{"formula": "C2N2", "sg": "Pbca", "case": "+1% isotropic strain within the (001) plane", "xc": "evGW@r2SCAN", "calculated smallest valence-to-conduction band gap at the same k-point [eV]": 10.04}
{"formula": "Rb4CuAgP2", "sg": "C2/m", "case": "C2/m order with 100% unlike pairs", "xc": "hybrid DFT (HSE06)", "calculated band gap [eV]": 1.86}
{"formula": "Pb4CdTe5", "sg": "I4/mmm", "case": "-1% isotropic strain within the (001) plane", "xc": "hybrid DFT (HSE06)", "volume per atom [Å^3/atom]": 32.7}
{"formula": "ThTeF2", "sg": "Pmmn", "xc": "hybrid DFT (HSE06)", "calculated smallest valence-to-conduction band gap at the same k-point [eV]": 2.165}
{"formula": "CrRu5", "sg": "P-62m", "xc": "WC", "mean density of states in a window of roughly ±0.2 eV centred on EF [states/eV per atom]": 0.872}
{"formula": "MgCd2HgS4", "sg": "I-42m", "case": "uniaxial strain ε = +1.6% along [100]", "xc": "DFT (PBEsol)", "calculated band gap [eV]": 1.10}
{"formula": "CdBAsO5", "sg": "P3121", "case": "keeping the CaBAsO5 lattice", "xc": "DFT (PBEsol)", "calculated band gap [eV]": 1.16}
{"formula": "Ti2Pt2S3Se5", "sg": "Pm", "xc": "TM", "remark": "doubtful: it includes the strain energy of another functional's geometry", "formation energy per atom [eV per atom]": -0.80}
{"formula": "fcc Ta", "xc": "MACE-MPA-0 (machine-learned potential)", "remark": "doubtful: the cell is unstable against strain in DFT", "elastic modulus C11 [GPa]": 85.89, "elastic modulus C12 [GPa]": 230.7, "elastic modulus C44 [GPa]": -9.11}
{"formula": "C12H16Cl2CuN4O2", "sg": "P-1", "xc": "rVV10", "formation energy per atom [eV per atom]": -0.25}
{"formula": "TaTiRu2", "sg": "Pmma", "case": "+1% isotropic strain within the (010) plane", "xc": "DFT (PBEsol)", "mean density of states in a window of roughly ±0.2 eV centred on EF [states/eV per atom]": 0.611, "strain-induced change in total energy [meV atom⁻¹]": 3.345, "avg. in-plane stress (+ = tension) [GPa]": 3.810}
{"formula": "AgCu2GaTe4", "sg": "I-42m", "case": "+2% biaxial strain parallel to (001), zero out-of-plane strain", "xc": "DFT (r2SCAN)", "calculated band gap [eV]": 0.00}